the gas-phase dissociative ionization e⁻ + Si3Cl8 → Si(SiCl3)Cl2 + SiCl3⁺ + 2 e⁻ (parent molecule: octachlorotrisilane) was studied in r2SCAN-D4//ωB97X-D3(BJ) (remark: not checked against measurements), where its thermochemical threshold at 0 K equals 10.90 eV. Within HSE06 ΔSCF on r2SCAN geometries, an O atom (of a hydroxyl; neighbours Ga at 1.95 Å (which has 5 O), In at 2.28 Å (6 O); H at 0.964 Å; 0.96 Å from the defect) at interstitial H (charge -1; as a hydroxyl; nearest metals Ga at 2.4 Å, Zn at 2.8 Å, In at 2.9 Å, Ga at 3.0 Å and Ga at 3.2 Å) in low-density a-InGaZnO4 (ρ = 5.24 g/cm³) (remark: a learned potential made the glass; it may ionize in a larger cell; metals trap two of the electrons, and in HSE06 such forms are almost never as stable as charge +1; includes a lasting rearrangement of the glass; without the cell's charged background, about 0.2 eV higher per unit of positive charge) is found to have an O 1s core-level binding energy shift relative to the O average in the defect-free film of 1.26 eV. Bis(ethylcyclopentadienyl)ruthenium adsorbed on bare W(110) (1.13 nm² cell, gas at 10 Pa) was studied in transition-state theory on r2SCAN+rVV10 (remark: crowded by its periodic images; the adsorbed molecule has a nearly broken bond), where its log10(θ) at adsorption-desorption equilibrium for the intact molecule, 250 °C, reactions ignored equals 0.0. Within scalar-relativistic r2SCAN, the isolated neutral V–Hf diatomic system (lowest-energy electronic solution found, vs. two non-interacting atoms) (remark: not checked against measurements; r2SCAN's free V atom has a configuration that isn't the lowest in CCSD(T); lacks spin-orbit coupling, which matters here) is found to have a V(r = 1.6 Å) of 2.948 eV, a V(r = 1.8 Å) of -0.866 eV and a V(r = 2 Å) of -1.806 eV. Within transition-state theory on ωB97M-V//r2SCAN+rVV10, the reaction aniline → C6H6N(CH3)* + H* (in which the surface's O-C bond parts, with what it took from the surface in brackets) on OCH3-functionalized α-cristobalite SiO2(101) (4.9 groups nm⁻²) (1.63 nm² supercell, gas pressure 10 Pa) (remark: r2SCAN+rVV10 missed its lab check on sticking probabilities; a product has no bond to the surface, and might desorb; with estimated vibrations) is found to have a log10 of the site-normalized net reaction rate in s⁻¹ at 150 °C, with competing channels neglected of -32.3, a log10 of the site-normalized net reaction rate in s⁻¹ at 250 °C, with competing channels neglected of -26.5, a log10 of the site-normalized net reaction rate in s⁻¹ at 350 °C, with competing channels neglected of -22.6 and a log10 of the site-normalized net reaction rate in s⁻¹ at 450 °C, with competing channels neglected of -19.8. Within ωB97M-V//ωB97X-D3(BJ), the gas-phase ion-pair formation e⁻ + CF3CH=CHCF3 → CF3CHCH⁻ + CF3⁺ + e⁻ (parent molecule: (E)-1,1,1,4,4,4-hexafluoro-2-butene) (remark: not checked against measurements) is found to have a thermochemical threshold at 0 K of 11.96 eV. Within r2SCAN-D4//ωB97X-D3(BJ), the gas-phase ion-pair formation e⁻ + ZnMe2(py) → ZnMe(py)⁺ + CH3⁻ + e⁻ (py: pyridine) (remark: not checked against measurements) is found to have a thermochemical threshold at 0 K of 7.70 eV. the gas-phase reaction HfCl4(thf) → HfCl4 + THF (thf: tetrahydrofuran) was studied in a collision-limit estimate on PBE0-D3(BJ) (remark: not checked against measurements), where its upper-limit estimate of log10(k_∞ / s⁻¹) at T = 200 °C equals 8.9, its upper-limit estimate of log10(k_∞ / s⁻¹) at T = 300 °C equals 10.5 and its upper-limit estimate of log10(k_∞ / s⁻¹) at T = 400 °C equals 11.6. Within transition-state theory on r2SCAN+rVV10, the reaction Si-Si + H2O → Si-OH + H-Si of one molecule with one Si-Si bond in amorphous Si:H at 10 at.% H concentration (cell composition H12Si108) (selected typical bond: 2.35 Å, target Si coordination: 4 Si, leaving Si coordination: 4 Si, angles to the bond at the leaving atom: 98°, 100°, 102°) (remark: not checked against measurements; a learned potential made the glass; other bonds change too; some cells of the glass have a lower form; may be several orders of magnitude too high; the highest of 3 saddles; no tunnelling or back reaction) is found to have a log10(r/s⁻¹) for the per-bond rate r at 25 °C and an equilibrium gas pressure of 1 bar of -26.9. Within RPBE//rev-vdW-DF2, the reaction CH3O* → CH3* + O* on Mo(111) (remark: not checked against measurements) is found to have a ΔE_rxn (species adsorbed separately) of -0.76 eV. Within ωB97X-D3(BJ), gaseous Mg(NEtMe)(OH) (name: (ethylmethylamido)(hydroxo)magnesium) is found to have an energy of zero-point vibrations of 3.320 eV. Within PBEsol + Kubo-Greenwood, antisite disorder in NiSi2 (Fm-3m) (LRO parameter 0.89, ordered = 1, random = 0, no phonons, orientation-averaged) (remark: not checked against measurements) is found to have a residual resistivity ρ_0 of 60.7 uOhm cm. Within RPBE//r2SCAN+rVV10, the reaction Hf* + 4 F* + 4 H2(g) → Hf vacancy + HfH4(g) + 4 HF(g) at a top Hf atom (originally bonded to 5 F and 1 O) on amorphous HfO2 surface with an F coverage of 6.7 nm⁻² (1.19 nm^2 surface supercell) (remark: r2SCAN+rVV10 missed its lab check on which materials etch; one patch of a glass that a learned potential made; the surface is metastable, as it has a lower form) is found to have a ΔE_overall per atom removed of 10.45 eV. Within B2GP-PLYP-D3(BJ)//ωB97X-D3(BJ), the gas-phase dissociative ionization e⁻ + SiMe4 → SiMe3⁺ + CH3 + 2 e⁻ (remark: not checked against measurements) is found to have a thermochemical threshold at 0 K of 10.01 eV. Within ωB97M-V//r2SCAN+rVV10, SiMe3(OMe) adsorbed on 4H-SiC(0001), with one OH on each top Si atom (coverage 1.02 per nm², intact) (remark: not checked against measurements; an idealized termination) is found to have an adsorbate binding energy E_b (more negative = stronger binding) of -0.59 eV. Within HSE, interstitial H near the interface of amorphous HfO2 on amorphous InGaZnO4 (5.2 Å into the amorphous HfO2 from interface 1, bonded to 1 O at charge +1, bonded to 2 Hf at charge -1) (remark: one site in one model) is found to have a net magnetic moment (spin only) in charge state -1 of 0.00 Bohr magnetons, a length of the shortest bond formed by the H atom, with Hf, charge state -1 of 1.951 angstrom and a Q(H) from IAO analysis, charge state -1 of -0.28 e.